First-principles data

1. decomposition of surface-bound BH<sub>3</sub> to surface-bound BH<sub>2</sub> and H on Mo(110) with 5.3 coadsorbed Cl atoms per nm², slab cell with a surface area of 1.12 nm²: rev-vdW-DF2 (remark: this method missed its lab check on clean surfaces' barriers; the layer rearranges into a higher form than its reference, and a lower one may exist) activation barrier for the back reaction starting from separately adsorbed products 0.57 eV
2. chlorine-assisted abstraction N<sub>2</sub>H<sub>4</sub>* + Cl* → NH<sub>2</sub>NH* + HCl* on Rh(111) precovered with 4.0 Cl per nm², slab cell with a surface area of 1.01 nm²: r2SCAN+rVV10//rev-vdW-DF2 (remark: the same calculation in rev-vdW-DF2 missed its lab check on clean surfaces' barriers; an adsorbed state may be short-lived; the slab's lower magnetic state isn't used) activation barrier for the back reaction starting from separately adsorbed products 0.26 eV
3. CH<sub>3</sub>CH<sub>2</sub>I* → CH<sub>2</sub>CH<sub>2</sub>I* + H* on Ru(0001) precovered with 5.9 CH<sub>3</sub>/nm², slab cell with a surface area of 1.02 nm²: rev-vdW-DF2 (remark: this method missed its lab check on clean surfaces' barriers; an adsorbed state may be short-lived; the saddle is mainly another motion than the bond's breaking; further bonds break past the saddle; the top lies below the separated reactants or products) activation barrier for the back reaction starting from separately adsorbed products -0.20 eV